First-principles data

the surface vacancy on fcc Al(331) (bulk-truncated surface) was studied in RPBE + transition-state theory with r2SCAN vibrations (remark: the same calculation in r2SCAN missed its lab check on pure metals' adatoms), where its log10 of the defect's own diffusion coefficient in cm²/s at 300 °C (across [-110]) equals -10.7.
the Zr adatom on Al-terminated L12 Al3Zr(110) (ideal cut, lowest-energy termination) was studied in RPBE + transition-state theory with r2SCAN vibrations (remark: the same calculation in r2SCAN missed its lab check on pure metals' adatoms), where its log10 of the defect's own diffusion coefficient in cm²/s at 300 °C (across [001]) equals -13.2, its log10 of the surface mass-transport diffusivity δD in cm³/s at 100 °C (across [001], stoichiometric crystal) equals -39.2, its log10 of the surface mass-transport diffusivity δD in cm³/s at 300 °C (across [001], stoichiometric crystal) equals -28.8 and its log10 of the surface mass-transport diffusivity δD in cm³/s at 400 °C (across [001], stoichiometric crystal) equals -26.0.
Pd vacancy in Pd2Si (P-62m) was studied in PBEsol + transition-state theory with r2SCAN vibrations (remark: the same calculation in r2SCAN missed its lab check on diffusion in compounds; the vibrations may not be converged with the k-points; the crystal distorts easily, so it may depend on the cell; may be far off, as the crystal is nearly unstable; an unusually small prefactor, for which the harmonic approximation is untested), where its log10 of the defect's own diffusion coefficient in cm²/s at 300 °C (in the basal plane) equals -15.0.
An Al interstitial in Al3V (#139) (D0_22 structure) was studied in r2SCAN + transition-state theory with r2SCAN vibrations (remark: this method missed its lab check on diffusion in compounds; a lower path may exist; uses lower magnetic states in which it wasn't relaxed), where its log10 of the defect's own diffusion coefficient in cm²/s at 300 °C (along c) equals -11.7.
A Ca interstitial in Al4Ca (#139) was studied in PBEsol + transition-state theory with r2SCAN vibrations (remark: the same calculation in r2SCAN missed its lab check on diffusion in compounds; a lower path may exist), where its log10 of the defect's own diffusion coefficient in cm²/s at 300 °C (in the basal plane) equals -10.8.
Complex of one Ru atom on an Si site and one Si vacancy in RuSi (#221) was studied in PBEsol + transition-state theory with r2SCAN vibrations (remark: the same calculation in r2SCAN missed its lab check on diffusion in compounds), where its log10 of the defect's own diffusion coefficient in cm²/s at 300 °C equals -18.8.
Within PBEsol + transition-state theory with r2SCAN vibrations, a Re vacancy in Re2Al (#139) (remark: the same calculation in r2SCAN missed its lab check on diffusion in compounds; the path's top is no true saddle, so the barrier is a little low) is found to have a log10 of the defect's own diffusion coefficient in cm²/s at 300 °C (along c) of -32.8.
the Cu vacancy on Al/Cu-terminated D513 Cu2Al3(11-20) (bulk-truncated surface) was studied in r2SCAN + transition-state theory with r2SCAN vibrations (remark: this method missed its lab check on pure metals' adatoms; this ideal face wouldn't be stable in equilibrium), where its log10 of the defect's own diffusion coefficient in cm²/s at 300 °C (across [001]) equals -12.4, its log10 of the surface mass-transport diffusivity δD in cm³/s at 100 °C (across [001], stoichiometric crystal) equals -32.3, its log10 of the surface mass-transport diffusivity δD in cm³/s at 300 °C (across [001], stoichiometric crystal) equals -24.0 and its log10 of the surface mass-transport diffusivity δD in cm³/s at 400 °C (across [001], stoichiometric crystal) equals -21.7.
Within r2SCAN + transition-state theory with r2SCAN vibrations, a Ta interstitial in Al3Ta (#139) (D0_22 structure) (remark: this method missed its lab check on diffusion in compounds; its lowest form is Ta on Al's site plus Al interstitial) is found to have a log10 of the defect's own diffusion coefficient in cm²/s at 300 °C (in the basal plane) of -22.7.
V_Ir-V_Si divacancy in IrSi (#62) was studied in RPBE + transition-state theory with r2SCAN vibrations (remark: the same calculation in r2SCAN missed its lab check on diffusion in compounds; the perfect crystal would probably distort at 0 K; a lower path may exist; the crystal distorts easily, so it may depend on the cell), where its log10 of the defect's own diffusion coefficient in cm²/s at 300 °C (along c) equals -17.0.
An Al interstitial in Pt2Al3 (#164) was studied in RPBE + transition-state theory with r2SCAN vibrations (remark: the same calculation in r2SCAN missed its lab check on diffusion in compounds), where its log10 of the defect's own diffusion coefficient in cm²/s at 300 °C (along c) equals -7.0.
A Si interstitial in VSi2 (#180) was studied in r2SCAN + transition-state theory with r2SCAN vibrations (remark: this method missed its lab check on diffusion in compounds), where its log10 of the defect's own diffusion coefficient in cm²/s at 300 °C (along c) equals -8.9.
a single Si vacancy at the Si-terminated R-3m-CaSi2(0001) surface (bulk-terminated, minimum-surface-energy termination) was studied in RPBE + transition-state theory with r2SCAN vibrations (remark: the same calculation in r2SCAN missed its lab check on pure metals' adatoms; this ideal face wouldn't be stable in equilibrium), where its log10 of the defect's own diffusion coefficient in cm²/s at 300 °C equals -4.1, its log10 of the surface mass-transport diffusivity δD in cm³/s at 100 °C (stoichiometric crystal) equals -26.7, its log10 of the surface mass-transport diffusivity δD in cm³/s at 300 °C (stoichiometric crystal) equals -20.2 and its log10 of the surface mass-transport diffusivity δD in cm³/s at 400 °C (stoichiometric crystal) equals -18.3.
an extra Al atom adsorbed on the terminating Al/Ni layer of CsCl-type NiAl(211) (bulk-truncated surface) was studied in r2SCAN + transition-state theory with r2SCAN vibrations (remark: this method missed its lab check on pure metals' adatoms), where its log10 of the defect's own diffusion coefficient in cm²/s at 300 °C (along [01-1]) equals -13.4, its log10 of the surface mass-transport diffusivity δD in cm³/s at 100 °C (along [01-1], stoichiometric crystal) equals -30.7, its log10 of the surface mass-transport diffusivity δD in cm³/s at 300 °C (along [01-1], stoichiometric crystal) equals -23.2 and its log10 of the surface mass-transport diffusivity δD in cm³/s at 400 °C (along [01-1], stoichiometric crystal) equals -21.1.
Within r2SCAN + transition-state theory with r2SCAN vibrations, V_Ti-V_Si divacancy in TiSi2 (#63) (remark: this method missed its lab check on diffusion in compounds; a lower path may exist) is found to have a log10 of the defect's own diffusion coefficient in cm²/s at 300 °C (along c) of -20.9.
Within RPBE + transition-state theory with r2SCAN vibrations, the Al vacancy on Al-terminated θ-CuAl2(001) (bulk-terminated, minimum-surface-energy termination) (remark: the same calculation in r2SCAN missed its lab check on pure metals' adatoms) is found to have a log10 of the defect's own diffusion coefficient in cm²/s at 300 °C of -7.1, a log10 of the surface mass-transport diffusivity δD in cm³/s at 100 °C (stoichiometric crystal) of -24.6, a log10 of the surface mass-transport diffusivity δD in cm³/s at 300 °C (stoichiometric crystal) of -19.3 and a log10 of the surface mass-transport diffusivity δD in cm³/s at 400 °C (stoichiometric crystal) of -17.9.